Simulation summary

Crystal & Space group & Case & Functional & Shortest O-Cu distance [Å] \\
\hline
copper & Fm-3m & Co_Cu-O_i pair, cell with 108 lattice sites, defect–defect distance 4.04 Å, 1 bridging host atom, O 6-fold coordinated to Cu & DFT (r2SCAN) & 1.96 \\